DFT results

amorphous SiBCN (hydrogen content 8 at.%, cell composition Si28B24N54C8H10), reaction B-N + H2 → B-H + H-N of one molecule with one B-N bond, at one 1.46 Å bond picked for a low transition state, with the attacked B bonded to 1 N and 2 C, and the leaving N to 1 B and 2 Si at angles of 98° and 130° to the bond, in the product | r2SCAN+rVV10 (remark: the glass is a bond-switching model; the attacked bond doesn't fully break) | separation between the B under attack and the departing N: 1.62 Å | distance between the attacked B and the attacking H of the molecule: 1.20 Å | distance d(H–H) between the molecule's attacking atom and the atom being transferred: 2.43 Å | r(leaving N···transferred H): 1.03 Å
amorphous sp²-bonded BN, reaction B-N + H2 → B-H + H-N of one molecule with one B-N bond, at one 1.44 Å bond picked as typical, with the attacked B bonded to 3 N, and the leaving N to 3 B at angles of 110° and 119° to the bond, with the molecule beside it, before it reacts | r2SCAN+rVV10 (remark: the glass is a bond-switching model) | separation between the B under attack and the departing N: 1.44 Å | distance between the attacked B and the attacking H of the molecule: 4.53 Å | distance d(H–H) between the molecule's attacking atom and the atom being transferred: 0.75 Å | r(leaving N···transferred H): 4.82 Å